r2SCAN+U predicts that Na2Co2F7 (C2/m) has a magnetic moment of 0.1 μ_B/atom.
r²SCAN gives La3Ag4Zn4 (Immm) a magnetic moment of 0.0 μ_B/atom.
r2SCAN+U gives LiMo6Cl13 (P-1) a magnetic moment of 0.0 μ_B/atom.
r²SCAN gives ScMgTi (P4/nmm) a magnetic moment of 0.0 μ_B/atom.
r²SCAN gives Cs2Pu2O7 (C2/m) a magnetic moment of 0.4 μ_B/atom.
r²SCAN predicts that MnPdZn2 (I4/mmm, No. 139) has a magnetic moment of 0.0 μ_B/atom.
r²SCAN predicts that Rb3NbF6 (P-1, No. 2) has a magnetic moment of 0.2 μ_B/atom.
r²SCAN predicts that Li2PuN2 (P-3m1, No. 164) has a magnetic moment of 0.8 μ_B/atom.
r²SCAN predicts that V6CrFe (Cmmm, No. 65) has a magnetic moment of 0.0 μ_B/atom.
r2SCAN+U+rVV10 gives Rb2CaVCl6 (Fm-3m, No. 225) a magnetic moment of 0.0 μ_B/atom.
r2SCAN+rVV10 gives (NH4)2NbCl6 (Fm-3m, No. 225) a magnetic moment of 0.1 μ_B/atom.
r2SCAN+U predicts that Sr2LaWO6 (C2/m, No. 12) has a magnetic moment of 0.0 μ_B/atom.